Computed values

When a (001) slab of O6 Sn1 Ta2 (C2/c, no. 15) (O-terminated, with O and O beneath) is calculated with r²SCAN, the outward relaxation of surface O atoms relative to the slab center is -0.14 Å.
We ran r²SCAN on a (10-1) slab of C2 Ta1 Zr2 (C2/c, no. 15) (C2 Ta1 Zr2-terminated, with C2 Ta1 Zr2 beneath) and found that its isotropic part of the surface stress tensor (positive for tension) is 2.5 N/m.
When a (010) slab of Ag1 P1 S1 (Pnma, no. 62) (Ag1 P1 S1-terminated, with Ag1 P1 S1 beneath, from the bulk band edges) is calculated with HSE06, the ionisation energy is 5.45 eV.
We ran r²SCAN on a random solid solution of Sr1.75Ca0.25SiO4 (P21/c, no. 14) and found that its enthalpy of mixing is 4.4 meV/atom, its Ω (regular solution model) is 0.140 eV per shared site, its ρ_calc is 4.40 g/cc and its excess volume relative to Vegard's law is 0.2 %.
When GeAsS (Pnna) is calculated with HSE06, the calculated 1L band gap is 3.13 eV.
When F on O's site in MoO3 (P63/m) (site 6h at 0.01 0.28 0.25) is calculated with HSE06 (remark: further charges may be stable), the transition level ε(+/0) measured from the VBM is 2.68 eV and the transition level ε(+/0) measured down from the CBM is 1.64 eV.
When a vacancy on the B sublattice (VB) in B1 Ba1 O5 P1 (P3221, no. 154) (Δμ at the growth limit of lowest defect ΔHf) is calculated with r2SCAN with HSE06 band edges, the formation energy ΔEf with the Fermi level at the center of the bandgap is 0.89 eV.
We ran r2SCAN+rVV10 on a random solid solution of ZrS1.744O0.256 (P-3m1, no. 164) and found that its enthalpy of mixing is 14.0 meV/atom, its Ω (regular solution model) is 0.188 eV per shared site, its ρ_calc is 3.76 g/cc and its excess volume relative to Vegard's law is 3.2 %.